[PBEsol] Ag2GaBSe4 (I-42m): energy relative to the I-4 ordering = 62.56 meV/atom
[r2SCAN] Ti2TaSi3 (Cmmm): ρ_calc = 6.698 g/cm³, average nearest-neighbor distance ⟨d_NN⟩ = 2.583 Å, cell length a = 4.443 Å, unit-cell parameter b = 10.73 Å, length of lattice vector c = 3.753 Å, average distance from the Si site to its 12 nearest neighbors = 2.784 Å
[r2SCAN] CuHg2GaSe3S (P1): E − E(Cm order, 67% unlike pairs) = -15.32 meV/atom
[LDA] CH4N2Se (Pmc21), shear strain of +5.4% between the [100] and [001] directions: directional harmonic mean hole mass ⟨1/m_h*⟩⁻¹ = 0.975 mₑ, E(ε) − E(0) = 0.240 meV/atom